Within DFT (r2SCAN), a substitutional Be impurity at the Ga site in β-gallium oxide (charge 0, at a 4-fold site of Ga, Cs symmetry) is found to have a mean distance from Be to 3 O neighbours (for the defect's Be) of 1.636 Å and a net spin moment of 1 μB.